franklinite (Fe2O4Zn), point defect Vac_O^0, O-rich by r2SCAN+U → E_f 4.38 eV
RaS3Ta(10-10) surface in P6_3/mmc, hexagonal by r2SCAN+rVV10 → work function φ 2.72 eV
Bi2Sc3Te in P-3m1, trigonal by r²SCAN → D_calc 7.08 g/cm³, formation energy with respect to competing phases 29 meV per atom, crystal binding energy relative to isolated atoms 4.15 eV atom⁻¹, density of states at the Fermi level 0.40 per eV per atom
ordered Zr0.125Ti0.875V2O4 in I-42m, tetragonal by r2SCAN+U → modulus of rigidity (G) 65 GPa, Young's modulus 174 GPa
CNb2 in P-3m1, trigonal by r2SCAN+D4 → cell volume per atom 14.1 A^3/atom
alpha-Ge3N4(0001) surface by HSE06, as a correction to r2SCAN+rVV10 (remark: about 0.3 eV less on a face of like energy) → ionization potential from the HSE06 hybrid functional 7.51 eV, HSE06 electron affinity 3.65 eV
ClY in R-3m, rhombohedral by r2SCAN+rVV10 → interlayer slip barrier per unit area 1.08 meV Å⁻², energy barrier for interlayer sliding at the more resistant gap if two exist 1.08 meV Å⁻²
La2MgNiO6(11-20) surface in R-3, rhombohedral by band alignment (HSE06, as a correction to r2SCAN+U+rVV10) → ΔEc relative to InP (HSE06, most stable surface) -0.50 eV, VBO for holes coming from InP (HSE06, most stable face) 1.78 eV
Ti4SiC2 in Cmcm, (130) surface by RPBE → adsorption energy of atomic hydrogen at the GGA-RPBE level -1.08 eV, adsorption energy of atomic nitrogen at the GGA-RPBE level -1.71 eV, RPBE adsorption energy difference E_ads(H) − E_ads(N) 0.629 eV
Fe2RhB2 in P4/mbm by r²SCAN → cell volume per atom 9.6 A^3/atom
Al4LiRu3 in Im-3m, cubic by r²SCAN → bulk modulus 179 GPa
C2CrTi in R-3m, rhombohedral by r²SCAN (remark: the magnetic order is undecided) → largest site-resolved magnetic moment 1.77 μ_B, spontaneous magnetization 0.55 T, absolute value of the spin polarization at EF 70 %, energetic preference for ferromagnetism over the lowest-lying alternative ordering 1 meV per magnetic atom
B4C in Cm, Fe on C's site by the study of a defect (r2SCAN, against HSE06's band edges) → defect formation enthalpy at mid-gap EF under the growth conditions most favourable to the defect 3.66 eV
Al3LaO6 in C2/c, monoclinic by r²SCAN → ΔEf -3.36 eV atom⁻¹
kesterite-type Ag2GeS4Zn by HSE06 → calculated minimum vertical gap between the valence and conduction bands 2.19 eV [expt.: Ag2GeS4Zn (tetragonal, I-42m): band gap = 2.5 eV]
La2O5Zn2 in C2/c, monoclinic by r²SCAN → D_calc 6.29 g/cm³, formation energy with respect to competing phases 86 meV per atom, crystal binding energy relative to isolated atoms 5.47 eV atom⁻¹
Hf2InPd2(111) surface in P4/mbm, tetragonal by r²SCAN → E_surf 1.67 J/m²
CuHgInTe3(100) surface in C222_1, orthorhombic by r2SCAN+rVV10 → IP 4.69 eV
MgZn4S5 in I-4 by r²SCAN → shallow-donor binding energy in the hydrogenic effective-mass approximation 50.2 meV, orbit radius of a donor electron in the hydrogenic model 17.8 Å, effective static dielectric constant seen by a point charge 8.0
LaPb2Bi2 in R-3m by r²SCAN → total magnetic moment per atom 0.00 μ_B/atom
1T-VSe2 in P-3m1 by r2SCAN+rVV10 → energy of exfoliation 22.9 meV Å⁻²
InSc2Se4 in C2/m, monoclinic by r²SCAN → ΔEf -1.53 eV atom⁻¹
Ga2Mg2Te5 in P-3m1, trigonal by r2SCAN+rVV10 → bulk modulus 32 GPa
Zr2RuAl3 in P63/mmc, (21-30) surface by r²SCAN → work function φ 3.91 eV
MnNa6Ni3O12Sb2(10-1) surface in P2, monoclinic by r2SCAN+U → E_surf 0.91 J/m²
MoBe12 in I4/mmm by r²SCAN → bulk modulus 144 GPa
OSe3Te in P1, triclinic by r2SCAN+rVV10 → cell volume per atom 25.6 A^3/atom
InOY3(100) surface in Pm-3m, cubic by RPBE → adsorption energy of atomic nitrogen at the GGA-RPBE level -2.90 eV
Y6Se3S2 in R-3m, (01-15) surface by r²SCAN → E_surf 0.87 J/m²
Ir5Mn in C2/m, monoclinic by r²SCAN → bulk modulus 315 GPa
AlC2Zr3 MAX phase(0001) surface by r²SCAN → energy of adsorption of CO (r²SCAN meta-GGA) -3.283 eV
Cd2Si2AsP3 in C2 by r2SCAN+rVV10 → cell volume per atom 21.7 A^3/atom